Formula & Symmetry & System & Theory & Remark & Magnetic moment [μB/atom] \\
\hline
MnBiO4 & I41/amd & (110) surface, 10.2 Å film & DFT (PBEsol) & - & 0.33 \\
CaIrO3 & R-3 & (0001) surface, 14.5 Å film & optB88-vdW & - & 0.20 \\
tetragonal HfCrN & P4/nmm & (100) surface, 9.3 Å thick & DFT (PBEsol) & doubtful & 0.16 \\
K2IrO4 & C2/m & (001) surface, 17.4 Å film & HSE06 hybrid DFT & - & 0.14 \\